| Compound | Space group | Case | Theory | Remark | Result |
|---|---|---|---|---|---|
| (0 0 1)-oriented Al2CoRu2 surface | I4/mmm, tetragonal | 14.0 Å slab | r2SCAN | doubtful | DOS within ~0.2 eV of E_F 0.304 states/eV per atom; spin polarisation near the Fermi level -0.16 % |
| ScZrPSe | R3m | - | HSE06 | - | DOS within ~0.2 eV of E_F 0.224 states/eV per atom; average v_F 3.660 10⁵ m/s |
| In2NiY | Cmcm, orthorhombic | - | PBEsol | - | DOS within ~0.2 eV of E_F 0.482 states/eV per atom |
| (1 1 0)-oriented GaInLa2 surface | Fm-3m, cubic | 13.5 Å slab | HSE06 | - | DOS within ~0.2 eV of E_F 0.494 states/eV per atom |
| (11-20)-oriented PtKF6 surface | R-3m, rhombohedral | 7.6 Å slab | r2SCAN | - | DOS within ~0.2 eV of E_F 1.591 states/eV per atom |
| Ni8Sb | I4/mmm, tetragonal | - | PBEsol | - | DOS within ~0.2 eV of E_F 1.417 states/eV per atom; spin polarisation near the Fermi level -41.65 %; maximum local spin moment 0.298 μB |
| (11-20)-oriented ScYLa2 surface | R3m, rhombohedral | 5.3 Å slab | r2SCAN+SOC | - | DOS within ~0.2 eV of E_F 1.855 states/eV per atom |
| (0001)-oriented Zr4Mg3 surface | P63/m, hexagonal | 12.4 Å slab | HSE06 | - | DOS within ~0.2 eV of E_F 0.750 states/eV per atom |
| (1 0 0)-oriented FeScSi surface | P4/nmm, tetragonal | 5.8 Å slab | PBEsol | - | DOS within ~0.2 eV of E_F 1.148 states/eV per atom |
| NiPt4 | I4/m, tetragonal | - | BEEF-vdW | - | DOS within ~0.2 eV of E_F 1.690 states/eV per atom; spin polarisation near the Fermi level -27.47 %; maximum local spin moment 0.742 μB |
| RuHf2Si2 | P4/mbm, tetragonal | - | TM | - | DOS within ~0.2 eV of E_F 0.342 states/eV per atom |
| (1 0 0)-oriented RhNbBaAs2 surface | I-4m2, tetragonal | 12.2 Å slab | r2SCAN | - | DOS within ~0.2 eV of E_F 0.541 states/eV per atom |
| TiVRhGa | F-43m | (110) surface, 10.8 Å film | r2SCAN | - | DOS within ~0.2 eV of E_F 0.309 states/eV per atom; spin polarisation near the Fermi level 63.69 %; maximum local spin moment 2.431 μB |
| Ga2AuPdCa | P4/nmm, tetragonal | - | HSE06 | - | DOS within ~0.2 eV of E_F 0.372 states/eV per atom |
| SrHfIr2Al | I-4m2 | (100) surface, 8.5 Å film | r2SCAN | - | DOS within ~0.2 eV of E_F 0.506 states/eV per atom |
| PdNi | - | (11-20) film, about 8 Å thick, with Fe for the outermost Pd | GAM | - | DOS within ~0.2 eV of E_F 1.215 states/eV per atom; spin polarisation near the Fermi level -75.40 %; maximum local spin moment 3.310 μB |